ScY<sub>5</sub>As<sub>6</sub> (C2/m)
functional: r2SCAN
Sc–As nearest-neighbor distance: 2.82 Å
Y–As nearest-neighbor distance: 2.88 Å

Zn<sub>4</sub>Au<sub>2</sub>Sr (P4<sub>2</sub>/mnm)
functional: r2SCAN
Au–Zn nearest-neighbor distance: 2.63 Å
Sr–Au nearest-neighbor distance: 3.13 Å

Ga<sub>7</sub>IrSr<sub>2</sub> (P-4m2)
functional: r2SCAN
first-neighbor distance r(Ga–Ga): 2.55 Å
Ir–Ga nearest-neighbor distance: 2.55 Å
Sr–Ga nearest-neighbor distance: 3.29 Å

CaCu3 (R-3m)
functional: r2SCAN
first-neighbor distance r(Cu–Cu): 2.48 Å
Ca–Cu nearest-neighbor distance: 2.97 Å

NaAgGeBr4 (Imma)
functional: r2SCAN+rVV10
Ag–Br nearest-neighbor distance: 2.65 Å
Ge–Br nearest-neighbor distance: 2.78 Å
Na–Br nearest-neighbor distance: 2.87 Å

ZnHgKRbAs<sub>2</sub> (P3m1)
functional: r2SCAN+rVV10
Hg–As nearest-neighbor distance: 2.54 Å
Zn–As nearest-neighbor distance: 2.54 Å
K–Zn nearest-neighbor distance: 3.52 Å
Rb–As nearest-neighbor distance: 3.67 Å

ordered Hf<sub>0.5</sub>Ti<sub>0.5</sub>V<sub>2</sub> (F-43m)
functional: r2SCAN
first-neighbor distance r(V–V): 2.57 Å
Hf–V nearest-neighbor distance: 3.02 Å
Ti–V nearest-neighbor distance: 3.02 Å

ordered NbW<sub>0.25</sub>Mo<sub>0.75</sub> (P4/mmm)
functional: r2SCAN
Nb–Mo nearest-neighbor distance: 2.79 Å
Nb–W nearest-neighbor distance: 2.80 Å

K<sub>3</sub>Cs<sub>3</sub>Te<sub>4</sub>Se<sub>2</sub> (P-62m)
functional: r2SCAN+rVV10
first-neighbor distance r(Se–Se): 2.39 Å
first-neighbor distance r(Te–Te): 2.83 Å
K–Se nearest-neighbor distance: 3.46 Å
Cs–Se nearest-neighbor distance: 3.56 Å

triclinic Ho2CuGe4O12 (P-1, #2)
functional: r2SCAN+U
Ge–O nearest-neighbor distance: 1.73 Å
Cu–O nearest-neighbor distance: 1.96 Å
Ho–O nearest-neighbor distance: 2.23 Å

ordered Hf<sub>0.5</sub>Zr<sub>2.5</sub>C<sub>2</sub> (C2/m)
functional: r2SCAN
Zr–C nearest-neighbor distance: 2.25 Å
Hf–C nearest-neighbor distance: 2.35 Å

tetragonal intermetallic LiSrMgSn2 (I-4m2, #119)
functional: r2SCAN
first-neighbor distance r(Sn–Sn): 2.82 Å
Li–Sn nearest-neighbor distance: 2.88 Å
Mg–Sn nearest-neighbor distance: 2.88 Å
Sr–Sn nearest-neighbor distance: 3.59 Å

Ca4CuIn12 (Im-3m)
functional: r2SCAN
Cu–In nearest-neighbor distance: 2.65 Å
first-neighbor distance r(In–In): 3.16 Å
Ca–In nearest-neighbor distance: 3.35 Å

Sn<sub>2</sub>PtSr (Cmcm)
functional: r2SCAN
Pt–Sn nearest-neighbor distance: 2.63 Å
Sr–Sn nearest-neighbor distance: 3.54 Å

BiNa<sub>3</sub>Cl<sub>6</sub> (R-3)
functional: r2SCAN+rVV10
Bi–Cl nearest-neighbor distance: 2.71 Å
Na–Cl nearest-neighbor distance: 2.72 Å

Ni<sub>2</sub>MgSi (Pnma)
functional: r2SCAN
Ni–Si nearest-neighbor distance: 2.28 Å
Mg–Si nearest-neighbor distance: 2.65 Å

BiCa<sub>2</sub>SbO<sub>6</sub> (R-3)
functional: r2SCAN
Sb–O nearest-neighbor distance: 2.00 Å
Ca–O nearest-neighbor distance: 2.31 Å
Bi–O nearest-neighbor distance: 2.35 Å

VKOF<sub>3</sub> (C2/m)
functional: r2SCAN+U
V–O nearest-neighbor distance: 1.60 Å
V–F nearest-neighbor distance: 1.87 Å
K–F nearest-neighbor distance: 2.65 Å

ScNbAs2 (R3m)
functional: r2SCAN
Nb–As nearest-neighbor distance: 2.62 Å
Sc–As nearest-neighbor distance: 2.65 Å

MgHfZn2 (P4/mmm)
functional: r2SCAN
Hf–Zn nearest-neighbor distance: 2.83 Å
Mg–Zn nearest-neighbor distance: 2.83 Å

Cs2MgBr3Cl (Immm)
functional: r2SCAN+rVV10
Mg–Cl nearest-neighbor distance: 2.54 Å
Mg–Br nearest-neighbor distance: 2.68 Å
Cs–Br nearest-neighbor distance: 3.58 Å

Heusler SnNi<sub>2</sub>Lu (Fm-3m)
functional: r2SCAN
Lu–Ni nearest-neighbor distance: 2.75 Å
Ni–Sn nearest-neighbor distance: 2.75 Å

(C4H10N2)(C6H6O2) (P-1)
functional: r2SCAN+rVV10
H–N nearest-neighbor distance: 1.02 Å
H–O nearest-neighbor distance: 1.03 Å
C–H nearest-neighbor distance: 1.08 Å
C–O nearest-neighbor distance: 1.35 Å

Pu<sub>3</sub>ThCs<sub>2</sub>O<sub>12</sub> (R-3)
functional: r2SCAN+U
Pu–O nearest-neighbor distance: 1.92 Å
Th–O nearest-neighbor distance: 2.30 Å
Cs–O nearest-neighbor distance: 3.34 Å

RuCoTiSc (P4mm)
functional: r2SCAN
Ti–Co nearest-neighbor distance: 2.62 Å
Ti–Ru nearest-neighbor distance: 2.62 Å
Sc–Co nearest-neighbor distance: 2.73 Å

Cs4Ce3YS8 (R-3m)
functional: r2SCAN+rVV10
Y–S nearest-neighbor distance: 2.80 Å
Ce–S nearest-neighbor distance: 2.86 Å
Cs–S nearest-neighbor distance: 3.48 Å

Au<sub>5</sub>PdCa (I-4m2)
functional: r2SCAN
Pd–Au nearest-neighbor distance: 2.71 Å
first-neighbor distance r(Au–Au): 2.78 Å
Ca–Au nearest-neighbor distance: 3.00 Å

CaNi4B4 (P42/n)
functional: r2SCAN
first-neighbor distance r(B–B): 1.73 Å
Ni–B nearest-neighbor distance: 1.99 Å
Ca–B nearest-neighbor distance: 2.76 Å

Gd<sub>2</sub>LiNaF<sub>8</sub> (Cmcm)
functional: r2SCAN
Li–F nearest-neighbor distance: 1.92 Å
Gd–F nearest-neighbor distance: 2.23 Å
Na–F nearest-neighbor distance: 2.24 Å

La9Sb5O5 (P4/n)
functional: r2SCAN+rVV10
La–O nearest-neighbor distance: 2.32 Å
La–Sb nearest-neighbor distance: 3.29 Å

KCaN<sub>3</sub>H<sub>6</sub> (P2<sub>1</sub>/c)
functional: r2SCAN
N–H nearest-neighbor distance: 1.02 Å
Ca–N nearest-neighbor distance: 2.45 Å
K–N nearest-neighbor distance: 2.87 Å

La<sub>2</sub>O<sub>5</sub>C (Ama2)
functional: r2SCAN
C–O nearest-neighbor distance: 1.28 Å
La–O nearest-neighbor distance: 2.42 Å